Crystal & Theory & Remark & log10(k∞/cm³ molecule⁻¹ s⁻¹) at 100 °C & log10(k∞/cm³ molecule⁻¹ s⁻¹) at 200 °C & log10(k∞/cm³ molecule⁻¹ s⁻¹) at 300 °C & log10(k∞/cm³ molecule⁻¹ s⁻¹) at 400 °C \\
\hline
gas-phase formation of TiCl2F2 and HCl from TiCl3F and HF by protonolysis & transition-state theory with Eckart tunneling on ωB97M-V//ωB97X-D3(BJ) & this method missed its lab check on rates & -17.3 & -16.4 & -15.8 & -15.3 \\
the gas-phase ligand exchange Pt(CH2CHCH2)2 + SiCl(CH3)3 → Pt(CH2CHCH2)Cl + Si(CH2CHCH2)(CH3)3 & transition-state theory with Eckart tunneling on PBE0-D3(BJ)//ωB97X-D3(BJ) & not checked against measurements; part of the path wasn't followed, so the barrier may be higher & -32.0 & -28.5 & -26.2 & -24.6 \\